Simulation summary

compound & symmetry & case & theory & strain energy [meV atom⁻¹] & mean biaxial stress (tension positive) [GPa] \\
\hline
rhombohedral ZnBe$_3$S$_2$Se$_2$ & R3m & under biaxial strain of -1.5% in the (0001) plane & PBEsol & 4.272 & -2.781 \\